PBEsol gives Ca$_3$V$_2$O$_7$ (calcium vanadium oxide) (I4/mmm) an atomic volume of 11.2 A^3/atom.

PBEsol predicts that orthorhombic CaRhSe3 (Cmcm) has an atomic volume of 20.2 A^3/atom.

SevenNet-l3i5 (machine-learned potential) predicts that LaCoSi$_2$ (lanthanum cobalt silicide) (Cmcm) has an atomic volume of 17.9 A^3/atom.

LDA gives NbPd3Zn2 (P4/mmm) an atomic volume of 13.9 A^3/atom.